* thallium titanium oxide Tl2Ti4O9 in C2/m: r2SCAN+rVV10 mass density 6.03 g/cc, formation energy ΔEcp relative to the most competing phases 3 meV/atom, E_coh 6.21 eV/atom
* FeAl2Ge in P63/mmc: DFT-r2SCAN (remark: the magnetic order is undecided) largest site-resolved magnetic moment 0.14 Bohr magnetons, saturation magnetic polarisation Js 0.03 T, magnitude of the spin polarization at the Fermi level 19 %, energy advantage of parallel spin alignment over the best alternative arrangement 1 meV per magnetic atom
* CaMn2Co5 intermetallic in P4/nmm: DFT-r2SCAN formation energy 0.1 eV/atom
* strontium molybdenum oxide Sr2MoO4 in I4/mmm: r2SCAN+U formation energy -2.8 eV/atom
* troilite FeS: r2SCAN+rVV10 modulus of rigidity 32 GPa, modulus of elasticity 87 GPa
* MgTaSbO6 in Pmn21: r2SCAN+rVV10 net spin moment 0.0 Bohr magnetons per atom
* TiO2 in P42/n: DFT-HSE06 calculated minimum vertical gap between the valence and conduction bands 5.15 eV; vs experimental value: TiO2 (anatase, I41/amd): smallest direct gap = 3.5 eV
* scandium gallium nitride ScGa2N3 in P3m1: DFT-r2SCAN mass density 5.49 g/cc, formation energy ΔEcp relative to the most competing phases 35 meV/atom, E_coh 5.14 eV/atom, density of states at the Fermi level 0.07 per eV per atom
* niobium vanadium arsenide NbV2As3 in P-6m2: DFT-r2SCAN incompressibility 120 GPa
* copper iron oxide CuFe5O8 in F-43m: r2SCAN+U+rVV10 formation energy -1.5 eV/atom
* strontium hafnium tin sulfide SrHfSnS5 in C2/c: DFT-r2SCAN mass density 4.41 g/cc, formation energy ΔEcp relative to the most competing phases 55 meV/atom, E_coh 4.71 eV/atom
* LiLaCdTeO6 in R3: r2SCAN+rVV10 incompressibility 105 GPa